Simulation summary

Ca2AgO6I in R3, No. 146, +3% uniaxial strain along [1-100] / HSE06 / calculated Eg 2.75 eV
Cd5HgZn2S8 in P3m1, No. 156, on the lattice of Cd5HgZn2Se8 / r2SCAN / calculated Eg 0.89 eV
Rb3LuBrCl5 in P1 / PBEsol / calculated Eg 4.79 eV
HfTi2 in P-62m, No. 189, on the lattice of HfZr2 / HSE06 / calculated Eg 0.00 eV